Formula & Symmetry & Theory & Remark & Result \\
\hline
tetragonal GaTiMg₂ & P4/mmm, #123 & r²SCAN & - & elastic constant (C11) 116 GPa; elastic constant (C12) 51.9 GPa; elastic constant (C13) 41.9 GPa; elastic constant (C33) 132 GPa; elastic constant (C44) 65.0 GPa; elastic constant (C66) 64.0 GPa \\
monoclinic IrRhB & P2₁/m, #11 & r²SCAN & - & elastic constant (C44) 64.7 GPa; elastic constant (C55) 80.1 GPa; elastic constant (C66) 128 GPa; elastic constant (C15) -21.5 GPa; elastic constant (C25) -2.6 GPa; elastic constant (C35) -94.3 GPa \\
monoclinic Zn₂AgCa₈ & C2/m, #12 & r²SCAN & - & elastic constant (C11) 34.1 GPa; elastic constant (C12) 16.5 GPa; elastic constant (C13) 17.6 GPa; elastic constant (C22) 41.5 GPa; elastic constant (C23) 19.1 GPa; elastic constant (C33) 38.6 GPa \\
MnRh3Zn4 & P4/mmm & r²SCAN & - & elastic constant (C11) 206 GPa; elastic constant (C12) 139 GPa; elastic constant (C13) 129 GPa; elastic constant (C33) 220 GPa; elastic constant (C44) 99.1 GPa; elastic constant (C66) 120 GPa \\
Na2Si3O7·H2O & P21/c & r²SCAN & - & elastic constant (C44) 32.7 GPa; elastic constant (C55) 36.9 GPa; elastic constant (C66) 28.7 GPa; elastic constant (C15) 3.8 GPa; elastic constant (C25) -1.2 GPa; elastic constant (C35) -10.8 GPa \\
monoclinic CuAgSb₂Se₄ & C2, #5 & r2SCAN+rVV10 & - & elastic constant (C44) 14.4 GPa; elastic constant (C55) 19.6 GPa; elastic constant (C66) 24.1 GPa; elastic constant (C15) -3.2 GPa; elastic constant (C25) 1.0 GPa; elastic constant (C35) 4.2 GPa \\
tetragonal In₉Sc₂Y & P4/mmm, #123 & r²SCAN & - & elastic constant (C11) 101 GPa; elastic constant (C12) 44.4 GPa; elastic constant (C13) 43.5 GPa; elastic constant (C33) 101 GPa; elastic constant (C44) 24.2 GPa; elastic constant (C66) 24.3 GPa \\
monoclinic NbSrRbS₄ & P2₁/m, #11 & r2SCAN+rVV10 & elastically unstable & elastic constant (C46) -3.9 GPa \\